PBEsol (partly with r²SCAN force constants) + T-matrix and Boltzmann transport predicts that a Fe interstitial (Feᵢ) in c-BN (charge state +2, free-carrier scattering neglected, defect concentration 1 × 10²⁰ cm⁻³, T = 300 K, RTA) (remark: the same calculation in r2SCAN missed its lab check on dopants that give free carriers; the defect's scattering is probably a little low; from a small supercell, whose images affect the defect strongly; rough, as an atom is too loosely held to be harmonic) has an upper cutoff frequency for 50% of the cumulative phonon thermal conductivity of 14 THz and a MFP below which phonons contribute 50% of the lattice thermal conductivity of 34 nm. HSE06 (partly with r²SCAN force constants) + T-matrix and Boltzmann transport predicts that a Hf substitutional on In (Hf_In) in zinc-blende InP (F4̄3m) (charge state +1, free-carrier scattering neglected, defect concentration 1 × 10²⁰ cm⁻³, T = 300 K, RTA) (remark: the same calculation in r2SCAN missed its lab check on dopants that give free carriers; the defect's scattering is probably a little low) has an upper cutoff frequency for 50% of the cumulative phonon thermal conductivity of 1.3 THz and a MFP below which phonons contribute 50% of the lattice thermal conductivity of 330 nm.